Formula, Symmetry, System, Functional, Remark, Formation energy [eV]
CuMgNiY, No. 216, "neutral vacancy on the Ni sublattice, 32-atom cell, μ_i = μ_i(pure element)", PBEsol, -, 0.48
Mg₆SrZn₄, No. 187, "neutral vacancy on the Mg sublattice (11-fold site), 33-atom cell, μ_i = μ_i(pure element)", r2SCAN, -, 1.33
Bi₂LaLi₂Na, No. 12, "neutral vacancy on the Bi sublattice, 24-atom cell, μ_i = μ_i(pure element)", PBEsol, -, 3.19
Al₆CaPd₄, No. 187, "neutral native Pd interstitial, 33-atom cell, μ_i = μ_i(pure element)", PET-OMAD-S (machine-learned potential), -, 0.36
MgTi2Pd9, P4/mmm, "neutral Pd-on-Mg antisite, 48-atom cell, from the pure elements", PBEsol, doubtful, 2.00
Ag₃Ba₂In₆, No. 157, "neutral vacancy on the In sublattice (4-fold site), 33-atom cell, μ_i = μ_i(pure element)", r2SCAN, -, 1.28
IrMn₈Nb₃, No. 156, "neutral vacancy on the Mn sublattice (site 2 of 4), 36-atom cell, μ_i = μ_i(pure element)", r2SCAN+rVV10, doubtful, -1.13
Ti2Si3C5, Imm2, "neutral H interstitial, 50-atom cell, from the pure elements", LDA, doubtful: it includes the strain energy of another functional's geometry, 0.05
Ba3Sc2O7, I4/mmm, "neutral Ba vacancy (9-fold site), 60-atom cell, from the pure elements", PET-OMAD-S (machine-learned potential), -, 8.41
AgSc₂Si₂, No. 127, "neutral Xe interstitial defect, 30-atom cell, μ_i = μ_i(pure element)", r2SCAN+SOC, doubtful: it includes the strain energy of another functional's geometry, 6.54
IrNbTaTi, No. 216, "neutral vacancy on the Ta sublattice, 32-atom cell, μ_i = μ_i(pure element)", r2SCAN, -, 3.10
MgNi₃, No. 115, "neutral vacancy on the Ni sublattice (16-fold site), magnesium-rich, 24 atoms/cell", SevenNet-l3i5 (machine-learned potential), -, 0.68
CoPd₂Ti₃, No. 123, "neutral Ti-on-Pd antisite defect, 24-atom cell, μ_i = μ_i(pure element)", MACE-MPA-0 (machine-learned potential), -, 1.34
huntite-type Al₃B₄O₁₂Yb, -, "neutral vacancy on the B sublattice (site 2 of 2), 40-atom cell, μ_i = μ_i(pure element)", SCAN, doubtful: it includes the strain energy of another functional's geometry, 10.72
PdRh₅Y₆, No. 65, "neutral vacancy on the Rh sublattice (site 2 of 3), 36-atom cell, μ_i = μ_i(pure element)", HSE06, doubtful: it includes the strain energy of another functional's geometry, 1.94
TaNb4Mo5, P4/mmm, "neutral Nb-on-Ta antisite, 40-atom cell, from the pure elements", BEEF-vdW, doubtful: it includes the strain energy of another functional's geometry, 0.13
TiNb3C3, R3m, "neutral N interstitial, 28-atom cell, from the pure elements", LDA, doubtful: it includes the strain energy of another functional's geometry, -3.64
CuPSiZr, No. 129, "neutral vacancy on the Zr sublattice, 32-atom cell, μ_i = μ_i(pure element)", r2SCAN, -, 4.98
AsHLi₂Sr, No. 63, "neutral native Li interstitial, 40-atom cell, μ_i = μ_i(pure element)", PBEsol+D3(BJ), doubtful: it includes the strain energy of another functional's geometry, 1.29
Al₄In₂PSb₅, No. 1, "neutral vacancy on the Sb sublattice (site 1 of 5), 24-atom cell, μ_i = μ_i(pure element)", PET-OMat-S (machine-learned potential), -, 2.74
InGa5As3Sb3, Pmm2, "neutral As vacancy (site 3 of 3), 24-atom cell, from the pure elements", r2SCAN, -, 3.27
Pd₂Rh₅Ru, No. 139, "neutral vacancy on the Rh sublattice (next to 8 Rh and 4 Ru), 32-atom cell, μ_i = μ_i(pure element)", r2SCAN+D3(BJ), -, 2.41
I₃K₂Na, No. 71, "neutral vacancy on the K sublattice, 30-atom cell, μ_i = μ_i(pure element)", SevenNet-l3i5 (machine-learned potential), -, 2.40
AuBaMg₂Pt, No. 107, "neutral Pt-on-Au antisite defect, 25-atom cell, μ_i = μ_i(pure element)", mBEEF, doubtful: it includes the strain energy of another functional's geometry, -0.14
O₁₀Te₂V₂Zn, No. 2, "neutral vacancy on the Te sublattice, 30-atom cell, μ_i = μ_i(pure element)", revTPSS, doubtful: it includes the strain energy of another functional's geometry, 5.85
Zr3Ti3V4Si6, Amm2, "neutral V interstitial, 32-atom cell, from the pure elements", HSE06, doubtful: it includes the strain energy of another functional's geometry, 2.33
BHf₄N₂, No. 63, "neutral vacancy on the Hf sublattice (next to 2 B and 3 N), 42-atom cell, μ_i = μ_i(pure element)", r2SCAN, -, 3.57
Sc2NiAl8, P4/mmm, "neutral Ni-on-Sc antisite, 44-atom cell, from the pure elements", HSE06, doubtful: it includes the strain energy of another functional's geometry, 1.80
Zr2Ti3Al, P-62c, "neutral Ti interstitial, 36-atom cell, from the pure elements", PBEsol, -, 1.92
CuF₅Hg, No. 2, "neutral Hg-on-Cu antisite defect, 28-atom cell, μ_i = μ_i(pure element)", BLYP, -, 0.91
NiSbAs, Pmn21, "neutral Ni-on-As antisite, 24-atom cell, from the pure elements", r2SCAN, -, 1.66
Pt₆TiY, No. 123, "neutral vacancy on the Pt sublattice (next to 8 Pt, 2 Ti and 2 Y), 32-atom cell, μ_i = μ_i(pure element)", PET-MAD-S 1.6 (machine-learned potential), -, 1.89